r2SCAN predicts that HfTi$_2$Se (space group Cmcm) has an unscreened plasma frequency of 2.41 eV, a Fermi velocity v$_F$ (rms) of 2.60 ×10⁵ m/s, a bulk resistivity × electron mean free path of 24.1 ×10⁻¹⁶ Ω m², a minimum plasma energy ħω_p of 2.27 eV, a highest plasma frequency ω$_p$ in any direction of 2.57 eV and an electrical resistivity times electron mean free path (ρ·λ) for transport along the best axis of 23.4 ×10⁻¹⁶ Ω m².
r2SCAN+rVV10 predicts that Ba2InBiSb (space group P21/m) has an unscreened plasma frequency of 2.54 eV, a Fermi velocity v$_F$ (rms) of 7.33 ×10⁵ m/s, a bulk resistivity × electron mean free path of 63.6 ×10⁻¹⁶ Ω m², a minimum plasma energy ħω_p of 0.66 eV, a highest plasma frequency ω$_p$ in any direction of 4.27 eV and an electrical resistivity times electron mean free path (ρ·λ) for transport along the best axis of 23.9 ×10⁻¹⁶ Ω m².
r2SCAN gives CaMgAl (space group Amm2) an unscreened plasma frequency of 3.58 eV, a Fermi velocity v$_F$ (rms) of 4.98 ×10⁵ m/s, a bulk resistivity × electron mean free path of 20.7 ×10⁻¹⁶ Ω m², a minimum plasma energy ħω_p of 2.70 eV, a highest plasma frequency ω$_p$ in any direction of 4.14 eV and an electrical resistivity times electron mean free path (ρ·λ) for transport along the best axis of 16.5 ×10⁻¹⁶ Ω m².
r2SCAN predicts that YPt$_5$Sb (space group P4/mmm) has an unscreened plasma frequency of 2.77 eV, a Fermi velocity v$_F$ (rms) of 6.14 ×10⁵ m/s, a bulk resistivity × electron mean free path of 44.0 ×10⁻¹⁶ Ω m², a minimum plasma energy ħω_p of 2.50 eV, a highest plasma frequency ω$_p$ in any direction of 3.25 eV and an electrical resistivity times electron mean free path (ρ·λ) for transport along the best axis of 33.8 ×10⁻¹⁶ Ω m².
r2SCAN gives Ag3SnI2F6 (space group C2/m) an unscreened plasma frequency of 1.36 eV, a Fermi velocity v$_F$ (rms) of 1.79 ×10⁵ m/s, a bulk resistivity × electron mean free path of 52.7 ×10⁻¹⁶ Ω m², a minimum plasma energy ħω_p of 0.94 eV, a highest plasma frequency ω$_p$ in any direction of 1.66 eV and an electrical resistivity times electron mean free path (ρ·λ) for transport along the best axis of 37.1 ×10⁻¹⁶ Ω m².
r2SCAN predicts that Cu$_3$HfSe$_4$ (space group P$\bar{4}$3m) has an unscreened plasma frequency of 2.25 eV, a Fermi velocity v$_F$ (rms) of 2.13 ×10⁵ m/s and a bulk resistivity × electron mean free path of 21.8 ×10⁻¹⁶ Ω m².
r2SCAN gives PdPt$_3$Zn$_4$ (space group I4/mmm) an unscreened plasma frequency of 7.15 eV, a Fermi velocity v$_F$ (rms) of 12.0 ×10⁵ m/s, a bulk resistivity × electron mean free path of 11.8 ×10⁻¹⁶ Ω m², a minimum plasma energy ħω_p of 6.20 eV, a highest plasma frequency ω$_p$ in any direction of 8.75 eV and an electrical resistivity times electron mean free path (ρ·λ) for transport along the best axis of 8.00 ×10⁻¹⁶ Ω m².
r2SCAN gives Ba$_2$Zn$_3$In$_4$Al (space group P$\bar{4}$m2) an unscreened plasma frequency of 4.68 eV, a Fermi velocity v$_F$ (rms) of 7.78 ×10⁵ m/s, a bulk resistivity × electron mean free path of 18.3 ×10⁻¹⁶ Ω m², a minimum plasma energy ħω_p of 3.33 eV, a highest plasma frequency ω$_p$ in any direction of 5.22 eV and an electrical resistivity times electron mean free path (ρ·λ) for transport along the best axis of 14.6 ×10⁻¹⁶ Ω m².
r2SCAN predicts that Zr$_3$Cu$_2$ (space group P4/mmm) has an unscreened plasma frequency of 3.69 eV, a Fermi velocity v$_F$ (rms) of 3.90 ×10⁵ m/s, a bulk resistivity × electron mean free path of 15.2 ×10⁻¹⁶ Ω m², a minimum plasma energy ħω_p of 2.72 eV, a highest plasma frequency ω$_p$ in any direction of 4.09 eV and an electrical resistivity times electron mean free path (ρ·λ) for transport along the best axis of 12.1 ×10⁻¹⁶ Ω m².
r2SCAN+rVV10 predicts that Ti$_2$TaSe$_6$ (space group P$\bar{3}$1m) has an unscreened plasma frequency of 2.86 eV, a Fermi velocity v$_F$ (rms) of 4.13 ×10⁵ m/s, a bulk resistivity × electron mean free path of 25.8 ×10⁻¹⁶ Ω m², a minimum plasma energy ħω_p of 1.08 eV, a highest plasma frequency ω$_p$ in any direction of 3.42 eV and an electrical resistivity times electron mean free path (ρ·λ) for transport along the best axis of 18.2 ×10⁻¹⁶ Ω m².
r2SCAN predicts that MnPd$_5$Ag$_2$ (space group I4/mmm) has an unscreened plasma frequency of 5.41 eV, a Fermi velocity v$_F$ (rms) of 4.84 ×10⁵ m/s, a bulk resistivity × electron mean free path of 11.4 ×10⁻¹⁶ Ω m², a minimum plasma energy ħω_p of 5.03 eV, a highest plasma frequency ω$_p$ in any direction of 5.58 eV and an electrical resistivity times electron mean free path (ρ·λ) for transport along the best axis of 10.2 ×10⁻¹⁶ Ω m².
r2SCAN predicts that Sr$_3$Ag$_2$In$_4$ (space group C2/m) has an unscreened plasma frequency of 3.26 eV, a Fermi velocity v$_F$ (rms) of 5.10 ×10⁵ m/s, a bulk resistivity × electron mean free path of 25.8 ×10⁻¹⁶ Ω m², a minimum plasma energy ħω_p of 2.39 eV, a highest plasma frequency ω$_p$ in any direction of 3.97 eV and an electrical resistivity times electron mean free path (ρ·λ) for transport along the best axis of 17.2 ×10⁻¹⁶ Ω m².
r2SCAN gives Ti$_5$Si$_2$Te (space group I4/mcm) an unscreened plasma frequency of 2.54 eV, a Fermi velocity v$_F$ (rms) of 2.36 ×10⁵ m/s, a bulk resistivity × electron mean free path of 19.6 ×10⁻¹⁶ Ω m², a minimum plasma energy ħω_p of 2.41 eV, a highest plasma frequency ω$_p$ in any direction of 2.79 eV and an electrical resistivity times electron mean free path (ρ·λ) for transport along the best axis of 16.1 ×10⁻¹⁶ Ω m².
r2SCAN predicts that La$_9$In$_2$Al (space group P4/mmm) has an unscreened plasma frequency of 3.34 eV, a Fermi velocity v$_F$ (rms) of 3.24 ×10⁵ m/s, a bulk resistivity × electron mean free path of 15.9 ×10⁻¹⁶ Ω m², a minimum plasma energy ħω_p of 3.29 eV, a highest plasma frequency ω$_p$ in any direction of 3.36 eV and an electrical resistivity times electron mean free path (ρ·λ) for transport along the best axis of 15.6 ×10⁻¹⁶ Ω m².
r2SCAN predicts that Ti$_3$Ni$_2$Rh$_2$ (space group C2/m) has an unscreened plasma frequency of 2.80 eV, a Fermi velocity v$_F$ (rms) of 2.38 ×10⁵ m/s, a bulk resistivity × electron mean free path of 16.3 ×10⁻¹⁶ Ω m², a minimum plasma energy ħω_p of 2.46 eV, a highest plasma frequency ω$_p$ in any direction of 3.21 eV and an electrical resistivity times electron mean free path (ρ·λ) for transport along the best axis of 12.9 ×10⁻¹⁶ Ω m².
r2SCAN+rVV10 gives Pd$_2$Te$_3$Se (space group C2/m) an unscreened plasma frequency of 3.42 eV, a Fermi velocity v$_F$ (rms) of 5.58 ×10⁵ m/s, a bulk resistivity × electron mean free path of 24.5 ×10⁻¹⁶ Ω m², a minimum plasma energy ħω_p of 2.46 eV, a highest plasma frequency ω$_p$ in any direction of 4.12 eV and an electrical resistivity times electron mean free path (ρ·λ) for transport along the best axis of 17.4 ×10⁻¹⁶ Ω m².